Formula  System  Theory  Shortest O-W bond length between adsorbate and surface [Å]
HCHO on the bare tungsten (110) surface  molecular adsorption, coverage 0.88 nm⁻²  RPBE  2.09